[rev-vdW-DF2] hydroxylated α-Al₂O₃(0001) (15.3 bridging OH/nm²), ordered monolayer of the silanetriol C12H12O3Si (O-H* + R-Si(OH)3 → O-Si(OH)2R* + H2O, R = biphenyl-4-yl), molecules packed at 5.11 per nm², 2 to a cell (remark: not checked against measurements; the silanes aren't cross-linked): monolayer formation energy per molecule from the uncoated substrate and the vapor (negative values favorable) = 0.28 eV, energy change per unit area on reaction of the gas with the uncoated surface (negative if energy is released) = 1.4 eV/nm²
[rev-vdW-DF2] bare W(110), ordered monolayer of the phosphonic acid C4H11O3P (R-PO(OH)2 → RPO3* + H2, R = butyl), 4.72 molecules per nm², 1 per cell (remark: not checked against measurements): monolayer formation energy per molecule from the uncoated substrate and the vapor (negative values favorable) = -3.66 eV, energy change per unit area on reaction of the gas with the uncoated surface (negative if energy is released) = -17.2 eV/nm², work function of the unfunctionalized surface = 5.09 eV
[BEEF-vdW on rev-vdW-DF2 geometries] bare Cu(111) substrate, ordered monolayer of the thiol C11H24OS (R-SH → RS* + ½ H2, R = 11-hydroxyundecyl), molecules packed at 3.64 per nm², 1 to a cell (remark: not checked against measurements; without the metal adatoms that real thiolates bind): monolayer formation energy per molecule from the uncoated substrate and the vapor (negative values favorable) = -1.38 eV
[r²SCAN+rVV10 on rev-vdW-DF2 geometries] bare (1̄11)-oriented monoclinic HfO₂ surface, ordered monolayer of the thiol C11H24OS (R-SH → RS* + H*, R = 11-hydroxyundecyl, H* on a surface anion), molecules packed at 4.58 per nm², 2 to a cell (remark: not checked against measurements; protons moved, so the layer isn't quite the equation's product): monolayer formation energy per molecule from the uncoated substrate and the vapor (negative values favorable) = -2.30 eV
[r²SCAN+rVV10 on rev-vdW-DF2 geometries] bare Mo(110) substrate, ordered monolayer of the thiol C2H6S (R-SH → RS* + ½ H2, R = ethyl), molecules packed at 4.77 per nm², 1 to a cell (remark: not checked against measurements): monolayer formation energy per molecule from the uncoated substrate and the vapor (negative values favorable) = -2.74 eV, work function of the unfunctionalized surface = 4.76 eV
[BEEF-vdW on rev-vdW-DF2 geometries] clean anatase TiO₂(101) surface, ordered monolayer of the phosphonic acid C12H11O3P (R-PO(OH)2 → RPO3H* + H*, R = biphenyl-4-yl, H* on a surface anion), molecules packed at 5.17 per nm², 2 to a cell (remark: not checked against measurements; not every molecule is bonded to the surface; protons moved, so the layer isn't quite the equation's product): monolayer formation energy per molecule from the uncoated substrate and the vapor (negative values favorable) = -0.98 eV
[r²SCAN+rVV10 on rev-vdW-DF2 geometries] bare Ru(0001) substrate, ordered monolayer of the alcohol C4H10O (R-OH → RO* + ½ H2, R = butyl), molecules packed at 3.97 per nm², 1 to a cell (remark: not checked against measurements): monolayer formation energy per molecule from the uncoated substrate and the vapor (negative values favorable) = -1.13 eV, work function of the unfunctionalized surface = 5.17 eV
[rev-vdW-DF2] bare Au(111), ordered monolayer of the alkyne C10H18 (R-C≡CH → RCC* + ½ H2, R = octyl), 3.92 molecules per nm², 2 per cell (remark: not checked against measurements; without the herringbone reconstruction): monolayer formation energy per molecule from the uncoated substrate and the vapor (negative values favorable) = -0.42 eV, energy change per unit area on reaction of the gas with the uncoated surface (negative if energy is released) = -1.7 eV/nm², work function of the unfunctionalized surface = 5.49 eV
[BEEF-vdW on rev-vdW-DF2 geometries] bare Co(0001), ordered monolayer of the phosphonic acid C4H11O3P (R-PO(OH)2 → RPO3H* + ½ H2, R = butyl), 3.81 molecules per nm², 1 per cell (remark: not checked against measurements): monolayer formation energy per molecule from the uncoated substrate and the vapor (negative values favorable) = -1.30 eV, work function of the unfunctionalized surface = 5.14 eV
[optB88-vdW on rev-vdW-DF2 geometries] unmodified Cu₂O (111) surface, ordered monolayer of the carboxylic acid C7H5F9O2 (R-COOH → RCOO* + H*, R = 1H,1H,2H,2H-perfluorohexyl, H* on a surface anion), molecules packed at 3.23 per nm², 1 to a cell (remark: not checked against measurements; a non-stoichiometric surface may be more stable; protons moved, so the layer isn't quite the equation's product; includes a rearrangement of the surface): monolayer formation energy per molecule from the uncoated substrate and the vapor (negative values favorable) = -2.29 eV
[optB88-vdW on rev-vdW-DF2 geometries] α-quartz SiO2(0001) with 9.7 geminal silanols per nm², ordered monolayer of the silanetriol C4H12O3Si (O-H* + R-Si(OH)3 → O-Si(OH)2R* + H2O, R = butyl), 3.25 molecules per nm², 2 per cell (remark: not checked against measurements; the silanes aren't cross-linked; includes a rearrangement of the surface): monolayer formation energy per molecule from the uncoated substrate and the vapor (negative values favorable) = -0.90 eV